Computed values

Pd_Zn in ecandrewsite (zinc metatitanate) (1 in every 8 substituted) was studied in HSE06, where its calculated largest spacing between adjacent energy levels near the Fermi level equals 2.887 eV, its calculated gap between the highest occupied and lowest unoccupied levels equals 2.887 eV, its net magnetic moment of the simulation cell (spin only) equals 2 Bohr magnetons and its largest atomic spin magnetic moment equals 1.387 Bohr magnetons. In the lab, undoped ZnTiO3 (R-3) shows a band gap of 3.06 eV.

Ti_Hf in GeHfY (P4/nmm) (1 in every 8 substituted) was studied in mBEEF (remark: doubtful: it includes the strain energy of another functional's geometry), where its substitution energy E_sub equals -0.03 eV.

Within AM05, neutral Va_Sc (site 3 of 3) in scandium sesquisulfide (R-3) (30-atom supercell) (remark: doubtful: the moment doesn't fit the electron count, so bands are partly filled on this k-mesh) is found to have a net magnetic moment of the simulation cell (spin only) of 1.261 Bohr magnetons and a largest atomic spin magnetic moment of 0.155 Bohr magnetons.

C7GeSi7Sn (R3m) was studied in r²SCAN+SOC (remark: doubtful: it includes the strain energy of another functional's geometry), where its formation energy equals 0.06 eV/atom.

Within r²SCAN, a (10-11) film of SrO (about 15 Å thick) is found to have a VBM depth below vacuum of 4.66 eV.

Neutral Fe_i in FeH6MgRb2 (P-3m1) (60-atom supercell, elemental reference states) was studied in SCAN+rVV10 (remark: doubtful: it includes the strain energy of another functional's geometry), where its energy of formation equals 3.65 eV.

Within r²SCAN, a sheet of SiBiTe3 is found to have a calculated largest spacing between adjacent energy levels near the Fermi level of 1.682 eV and a calculated gap between the highest occupied and lowest unoccupied levels of 1.682 eV.

Within r²SCAN, neutral Cu_i in Cr2GeMnS6 (R3) (30-atom supercell) is found to have a net magnetic moment of the simulation cell (spin only) of 31.97 Bohr magnetons and a largest atomic spin magnetic moment of 4.310 Bohr magnetons.